First-principles data

crystal & space group & case & functional & remark & result & lab value \\
\hline
hexagonal GaPdMg & P-62m & (10-10) surface, 21.3 Å thin film & HSEsol & - & electronic density of states near the Fermi level (within about 0.2 eV) 0.280 states/eV per atom & - \\
tetragonal CrTi2Zr2N5 & I4/mmm & (110) surface, 8.7 Å thin film & GGA-PBEsol & - & γ_surf 1.35 J/m^2 & - \\
monoclinic hafnium dioxide & C2/m & (100) surface, 10.3 Å thin film & DFT-LDA & - & E_vac − E_CBM 3.15 eV & HfO2 (phase not stated): electron affinity 2.7 eV \\
monoclinic InZnBa & C2/m & - & r2SCAN meta-GGA & - & lattice parameter a 11.64 angstrom; lattice parameter b 5.053 angstrom; c-axis lattice parameter 8.282 angstrom & - \\
YbBr2 & Pnnm & (001) surface, 10.6 Å film & SevenNet-l3i5 (machine-learned potential) & doubtful & γ_surf 0.39 J/m^2 & - \\
orthorhombic AuNa2RbO2 & Pnnm & (010) surface, 10.1 Å thin film & HISS+SOC & - & computed direct band gap 2.906 eV & - \\
orthorhombic Sn3AlCu4La2 & C222 & In replacing Sn (In_Sn) (4-fold site), 1 in every 9 substituted & GGA-PBEsol & - & ΔE_sub 0.37 eV & - \\
LaAuN & P4/nmm & (100) surface, 7.3 Å film & HSE06 hybrid DFT & doubtful: it includes the strain energy of another functional's geometry & γ_surf 1.17 J/m^2 & - \\
SrPd4Si4 & - & (100) film, about 8 Å thick (on the ordered crystal's own axes), with Ni for the outermost Pd & GGA-PBEsol & - & computed E_g 0.00 eV & - \\
Pt7Sn3 & C2/m & (110) surface, 7.6 Å film & rMS-RPBEl & - & electronic density of states near the Fermi level (within about 0.2 eV) 0.491 states/eV per atom & - \\
monoclinic Ga19Al2Ir6Sc3 & C2 & close dopant pair & HSE06 hybrid DFT & - & electronic density of states near the Fermi level (within about 0.4 eV) 0.353 states/eV per atom & - \\
hexagonal PdZrAs & P6_3/mmc & Au replacing Pd (Au_Pd), 1 in every 12 substituted & optB88-vdW & doubtful: it includes the strain energy of another functional's geometry & ΔE_sub 0.96 eV & - \\
tetragonal ScAsTe & P4/nmm & - & GGA-PBEsol & - & lowest ω_opt(Γ) (< 0 if imaginary) 71.13 cm⁻¹ & - \\
monoclinic YLaO4 & Cm & (010) surface, 5.9 Å thin film & EV93 & - & E_vac − E_VBM 3.22 eV & - \\
tetragonal Pt2FeTa & I4/mmm & (100) surface, 3.8 Å thin film & r2SCAN meta-GGA & - & magnetization M 0.76 μB/atom & - \\
tetragonal MgSrBa2 & P4/mmm & - & SevenNet-0 (machine-learned potential) & - & B_0 14 GPa & - \\
monoclinic PdNiCo6Fe & Cm & - & r2SCAN meta-GGA & - & ρ_calc 9.300 g/cm3; average nearest-neighbor distance 2.439 angstrom; lattice parameter a 13.00 angstrom; lattice parameter b 2.548 angstrom; c-axis lattice parameter 7.492 angstrom; cell angle beta (conventional cell) 124.2 ° & - \\
trigonal InGeS3 & P-31m & 2D slab, thickness of 4 layers & HISS & - & E_vac − E_VBM 7.10 eV & - \\
YSc5InN7 & R3m & Pb substituting for Sc (site 2 of 5), 1 in 15 & PET-OMat-S (machine-learned potential) & - & ΔE_sub 6.73 eV & - \\
hexagonal GaIrSc & P-62m & (10-10) surface, 12.1 Å thin film & HSE06 hybrid DFT & - & electronic density of states near the Fermi level (within about 0.2 eV) 0.557 states/eV per atom & - \\
orthorhombic Ta2CN & Cmc2_1 & neutral C antisite on the N site (C_N), calculated in a cell of 32 atoms & HSE06 hybrid DFT & - & electronic density of states near the Fermi level (within about 0.4 eV) 0.448 states/eV per atom & - \\
rhombohedral AgPt & R-3m & (10-11) surface, 9.6 Å thin film & TM & - & electronic density of states near the Fermi level (within about 0.2 eV) 0.746 states/eV per atom & - \\
Ti4RhCo & P4/mmm & (110) surface, 8.5 Å film & GGA-PBEsol & - & WF 4.14 eV & - \\
triclinic ordered In0.75Ga0.25P0.25As0.75 & P1 & - & optPBE-vdW & - & computed E_g 0.00 eV & - \\